Calculated properties

According to transition-state theory on optB88-vdW//r²SCAN+rVV10, the reaction C4H10N* → C4H8 + NH2* at a full inhibitor layer of butylamine (bound by BuNH2 → C4H10N* + ½ H2; 5.6 per nm²) on bare TiN(100) slab (1.78 nm² cell) (remark: r2SCAN+rVV10 missed its lab check on layers' densities and losses; with estimated vibrations) has a log10 of the net rate per site in s⁻¹, ignoring competing reactions (150 °C) of -15.4, a log10 of the net rate per site in s⁻¹, ignoring competing reactions (250 °C) of -10.0, a log10 of the net rate per site in s⁻¹, ignoring competing reactions (350 °C) of -6.4 and a log10 of the net rate per site in s⁻¹, ignoring competing reactions (450 °C) of -3.8. At the transition-state theory on optB88-vdW//r²SCAN+rVV10 level, the reaction O-H* + ZrCp(NMe2)3 → O-Zr(C5H5)(NMe2)2* + HNMe2 (ZrCp(NMe2)3 = (cyclopentadienyl)tris(dimethylamido)zirconium) at a full inhibitor layer of (dimethylamino)trimethylsilane (bound by SiMe3(NMe2) + H* → SiC3H9* + C2H7N; 2.5 per nm²) on amorphous HfO2 with 6.7×10¹⁴ OH/cm² (1.19 nm² cell, gas at 10 Pa) (remark: not checked against measurements; a surface atom is drawn up, over an unknown barrier; an unconfirmed saddle; one patch of a glass that a learned potential made; other bonds change too; with estimated vibrations) shows a log10 of the net rate per site in s⁻¹, ignoring competing reactions (150 °C) of -17.1, a log10 of the net rate per site in s⁻¹, ignoring competing reactions (250 °C) of -14.9 and a log10 of the net rate per site in s⁻¹, ignoring competing reactions (350 °C) of -13.4. At the transition-state theory on r²SCAN+rVV10 level, the reaction [C4H9S]* + Ta(NMe2)5 → NMe2* + [C4H9S]Ta(NMe2)4 (Ta(NMe2)5 = pentakis(dimethylamido)tantalum) at a full inhibitor layer of butanethiol (bound by BuSH → C4H9S* + ½ H2; 6.1 per nm²), less one molecule per cell, on bare W(110) (1.48 nm² cell, gas at 10 Pa) (remark: not checked against measurements; an inhibitor lifts off the surface, over an unknown barrier; from a constrained structure, not a true saddle; the final products' energy is unknown; the reference layer relaxed to a lower form; with estimated vibrations) shows a log10 of the net rate per site in s⁻¹, ignoring competing reactions (150 °C) of -99.9, a log10 of the net rate per site in s⁻¹, ignoring competing reactions (250 °C) of -82.0 and a log10 of the net rate per site in s⁻¹, ignoring competing reactions (350 °C) of -69.8. According to transition-state theory on optB88-vdW//r²SCAN+rVV10, the reaction [C3H7O]* + HfCl4 → Cl* + [C3H7O]HfCl3 at a full inhibitor layer of isopropanol (bound by iPrOH → C3H7O* + ½ H2; 3.4 per nm²) on bare Cu(111) (1.48 nm² cell, gas at 10 Pa) (remark: not checked against measurements; an upper limit; with estimated vibrations) has a log10 of the net rate per site in s⁻¹, ignoring competing reactions (150 °C) of 4.2, a log10 of the net rate per site in s⁻¹, ignoring competing reactions (250 °C) of 4.1 and a log10 of the net rate per site in s⁻¹, ignoring competing reactions (350 °C) of 4.1. According to transition-state theory on rev-vdW-DF2//r²SCAN+rVV10, the reaction [C6H15O3Si]* + Ru(PhEt)(Et-chd) → [C6H15O3Si]Ru(PhEt)* + Et-chd (Ru(PhEt)(Et-chd) = (1-ethyl-1,4-cyclohexadiene)(ethylbenzene)ruthenium) at a full inhibitor layer of trimethoxy(propyl)silane (bound by Si(nPr)(OMe)3 → SiC6H15O3* + ½ H2; 1.9 per nm²) on bare Ru(0001) (1.57 nm² cell, gas at 10 Pa) (remark: not checked against measurements; a spectator ligand has slipped on or left its metal; from a constrained structure, not a true saddle; the products lie above the transition state; with estimated vibrations) has a log10 of the net rate per site in s⁻¹, ignoring competing reactions (150 °C) of -22.2, a log10 of the net rate per site in s⁻¹, ignoring competing reactions (250 °C) of -18.0 and a log10 of the net rate per site in s⁻¹, ignoring competing reactions (350 °C) of -15.1. According to transition-state theory on rev-vdW-DF2//r²SCAN+rVV10, the reaction O-[C3H9Si]* + Cu(hfac)2 → O-Cu(hfac)* + [C3H9Si]hfac (Cu(hfac)2 = bis(hexafluoroacetylacetonato)copper) at a full inhibitor layer of (dimethylamino)trimethylsilane (bound by SiMe3(NMe2) + H* → SiC3H9* + C2H7N; 0.7 per nm²) on methylated amorphous SiO2 with 2.8 × 10¹⁴ Si-CH3/cm² and 1.4 × 10¹⁴ OH/cm² (SiOCH model) (1.45 nm² cell, gas at 10 Pa) (remark: not checked against measurements; an unconfirmed saddle; crowded by its periodic images; one patch of a glass that a learned potential made; the slab may have a lower form; with estimated vibrations) has a log10 of the net rate per site in s⁻¹, ignoring competing reactions (150 °C) of -17.8, a log10 of the net rate per site in s⁻¹, ignoring competing reactions (250 °C) of -14.9 and a log10 of the net rate per site in s⁻¹, ignoring competing reactions (350 °C) of -12.8.